[r2SCAN+rVV10] SiH2Cl2 on the bare ruthenium (0001) surface, coverage 0.99 per nm², reacted: split into SiCl2 (on Ru) and 2 × H (on Ru), 2 Si-H bonds opened: d_min(Si_ads-Ru_surf) = 2.32 Å, d_min(Cl_ads-Ru_surf) = 2.52 Å, d_min(H_ads-Ru_surf) = 1.79 Å
[rev-vdW-DF2] SiH2CH3 adsorbate on Ru/Si-terminated RuSi(110) in the CsCl structure: d_min(Si–Ru), adsorbate Si to surface Ru = 2.42 Å, d_min(H–Ru), adsorbate H to surface Ru = 1.73 Å, C–H bond distance in the adsorbate = 1.10 Å, C–Si bond distance in the adsorbate = 1.89 Å, r_max(Si–H), adsorbate-internal bonds = 1.73 Å